Task: estimate the ωB97M-V//r²SCAN+rVV10 with a CCSD(T) cluster correction result for the ligand transfer F* + Zn(CH3)2 → CH3* + ZnF(CH3), which hands CH3 to a top Si atom (originally bonded to 3 O and 1 F) on α-cristobalite SiO₂(101) with an F coverage of 4.9 nm⁻² (lateral cell area of 1.63 nm²) (remark: r2SCAN+rVV10 missed its lab check on barriers).
Answer: activation energy from the adsorbed state 1.28 eV, energy of the TS referenced to the separated reactants 0.91 eV, reverse activation barrier relative to the adsorbed products 1.07 eV and overall energy barrier, desorption included (largest energy rise from any state to any later state) 1.28 eV

Q: What does HSE06-D3(BJ)//r²SCAN+rVV10 with a CCSD(T) cluster correction give for the etch step (*Si)2(*SiH)SiH + HCl(g) → (*Si)2SiHCl + *SiH2 (HCl breaking the Si-Si dimer bond; biaxially strained by +2%) on Si(100)-(2×1), with one H on each dimer atom (1.23 nm² cell) (remark: r2SCAN+rVV10 missed its lab check on barriers)?
A: The activation energy from the adsorbed state is 1.60 eV, the ΔE‡ measured from the separated reactants is 1.46 eV, the reverse activation energy is 2.45 eV and the overall barrier height (largest energy of any state relative to any preceding state) is 1.60 eV.

Task: estimate the rev-vdW-DF2//r²SCAN+rVV10 result for the etch step (*Ge)2(*GeH)Si(OH) + HF(g) + HF(g) → (*Ge)2(*GeH)SiF + HF(g) + H2O(g) (HF replacing OH, with a second HF as the proton's relay) on dimer-reconstructed (100) face of Si₀.₅Ge₀.₅ with OH bound to each dimer's silicon atom and H to its germanium partner, alternating sides along the row (at the Si atom initially bonded to one O (1.66 Å) and three Ge (2.39, 2.39, 2.46 Å), 1.66 Å bond cleaved, 1.22 nm² surface cell) (remark: r2SCAN+rVV10 missed its lab check on barriers; one random arrangement of the alloy).
Answer: activation energy from the adsorbed state 0.74 eV, ΔE‡ measured from the separated reactants -0.42 eV, Ea,rev (from adsorbed products) 0.79 eV and overall activation energy (maximum energy rise from any state to any later state, desorption included) 0.86 eV